Simulation summary

crystal; symmetry; case; method; remark; net spin within the atom's Voronoi cell [electrons]
monoclinic HfO2; P21/c; Sr on Hf's site next to W on Hf's site, charge +1, spin 1/2, about C1 symmetry, nucleus: W with 7 O at 1.80 to 2.24 Å, part of the defect, 3.87 Å from the atom with the most spin; r²SCAN on HSE06 geometries; this charge is never the stable one; -0.001